crystal; space group; functional; refractive index n; linear birefringence
Li2CaGeO4; I-42m, tetragonal; r²SCAN, of the electrons alone, at long wavelengths; 1.769; 0.011